Computed values

Compound & Space group & System & Functional & Remark & Result \\
\hline
TaNbGa$_{6}$ & P4/mmm & +1.5% biaxial strain in the (001) plane & DFT-PBEsol & - & cell volume per atom 15.9 Å³/atom \\
AlGa5Se6 & - & sheet, +0.75% biaxial strain in its plane & DFT-PBE & doubtful & VBM depth below vacuum 5.73 eV \\
Zr$_{2}$TiC$_{3}$ & P$\bar{3}$m1 & - & MACE-MPA-0 (machine-learned potential) & - & cell volume per atom 12.3 Å³/atom \\
TiTaMo & Imma & - & r2SCAN+rVV10 & doubtful: it includes the strain energy of another functional's geometry & ΔH$_{f}$ -0.06 eV/atom \\